Simulation summary

Crystal; Space group; Functional; Static index of refraction (electronic only); High-frequency relative permittivity; Real refractive index (589 nm); Δn(λ → ∞); 589 nm birefringence; Lowest photon energy with direct absorption coefficient α_dir ≥ 1 μm⁻¹ [eV]
CH3NH3SnBr3; Pm, no. 6; r2SCAN+rVV10 shifted to the HSE06 gap; 2.29; 5.22; 2.56; 0.212; 0.318; 1.34